1. TaCo6Al [P-6m2], neutral Al-on-Co antisite (site 2 of 2), 24-atom cell, from the pure elements: r²SCAN ΔE_f -0.75 eV
2. Na3AuO2(100) surface [P42/mnm, No. 136], 9.7 Å thick film: r²SCAN+D3(BJ)-ATM valence band maximum below the vacuum level 3.65 eV
3. MgHg2Zn2Se5 [I-4m2], Ca substituting for Mg, 1 in 5: GGA-PBEsol substitution energy -0.80 eV
4. MgCd2CuO4 [Cmmm]: HSE (remark: doubtful: it includes the strain energy of another functional's geometry) ΔH_mix relative to MgCd3O4 (Cmmm) and MgCu3O4 (Cmmm) 46.68 meV per atom
5. In5S8 [I-4m2, No. 119], neutral S vacancy (V(S)) (3-fold site), 26-site supercell: r²SCAN mean radial shift ⟨Δr⟩ of the defect's first neighbours (negative if inward) 0.314 Å, maximum host-atom displacement 0.336 Å
6. YbBi2O4I [P4/mmm, No. 123], neutral O vacancy (V(O)), 32 atoms per supercell, pure elements as reference: r²SCAN (remark: doubtful) ΔE_f 2.20 eV
7. InGaAl3P5 [Cm], neutral H interstitial, 30-atom cell: GGA-PBEsol calculated largest gap near E_F 0.611 eV, calculated gap between the highest occupied and lowest unoccupied levels 0.000 eV
8. In3GaAl4As8 [Pm, No. 6], neutral As vacancy (V(As)) (site 8 of 8), 32-site supercell: GGA-PBEsol (remark: doubtful) calculated largest gap near E_F 0.295 eV
9. Sr3Al2Si2 [Immm]: DFT-LDA density of states N(E) averaged over approximately E_F ± 0.4 eV 0.367 states/eV per atom
10. LuOBr [R-3m]: optB88-vdW (remark: doubtful: the cell isn't fully relaxed) hole effective mass (harmonic mean over directions) 1.690 m_0
11. InGaAl5P7 [R3m], neutral P-on-Al antisite (site 3 of 5), 42-atom cell: HSE calculated largest gap near E_F 0.636 eV, calculated gap between the highest occupied and lowest unoccupied levels 0.288 eV
12. PtTeS4 [P-1, No. 2]: HSEsol (remark: doubtful) calculated bandgap 0.57 eV